Calculated properties

According to PET-MAD corrected by r2SCAN, by classical dynamics, Sc2Te3 [R-3m] (temperature: 1200) has an average coefficient of linear thermal expansion between 300 K and 1200 K from MD simulations using a DFT-corrected machine-learning potential of 18.2 ppm/K.